GeIn15S16Te8 [Cm] by HSEsol → theoretical density 4.46 g/cc
Ta3NbGa2C [Fd-3m] by r2SCAN → theoretical density 12.48 g/cc, cohesive energy (E_coh) 6.70 eV atom⁻¹, electronic density of states at the Fermi level N(EF) 0.26 per eV per atom